{"compound": "SiCl₃N(CH₃)₂* dissociation to SiCl₂N(CH₃)₂* + Cl* on Ni-terminated δ-Ni₂Si(100) (cell axes ordered b < a < c)", "method": "r2SCAN+rVV10//rev-vdW-DF2", "remark": "the same calculation in rev-vdW-DF2 missed its lab check", "activation barrier from the adsorbed reactant [eV]": 0.45, "energy of the transition state relative to the gas-phase reactant [eV]": -1.26}